- Au2CdSiS2Se2 in C2: HSE06 hybrid DFT bulk modulus 39 GPa
- CoReGe in P-62m: LDA (VWN) density of states within about 0.2 eV of the Fermi level 1.077 states/eV per atom, largest spin moment on one atom 0.000 μB